DFT results

monoclinic HgPb$_{2}$S$_{5}$Sn$_{2}$ (Cm, #8), (001) in-plane biaxial strain of +1.5% | HSEsol | theoretical band gap: 0.86 eV
triclinic OSY (P1, #1), Cm ordered phase, 64% dissimilar pairs | SevenNet-0 (machine-learned potential) | volume: 18.6 Å³ per atom
Ge3Sn4C3 (R3m) | DFT-r2SCAN | lattice constant a: 3.325 Å | lattice constant c: 60.40 Å | density: 6.279 g/cm³ | mean distance to the nearest neighbour: 2.203 Å | shortest distance from Sn to its first shell of neighbours: 2.185 Å | longest distance from Sn to its first shell of neighbours: 3.325 Å
Ti3Ag2Al (P4/mmm) | DFT-r2SCAN | elastic constant C33: 173.7 GPa | elastic constant C44: 80.49 GPa | Poisson's ratio (Hill average): 0.333 | longitudinal speed of sound in a polycrystal: 5.308 km/s | transverse speed of sound in a polycrystal: 2.658 km/s | elastic Debye temperature: 348.5 K